First-principles data

| crystal | symmetry | functional | remark | energy of mixing from AgCuCd and AgCuZn in the Imma structure [meV/atom] |
|---|---|---|---|---|
| Ag4Cu4ZnCd3 | Pmm2 | PBEsol | doubtful: the cell and its end members may not have kept one structure | 1.383 |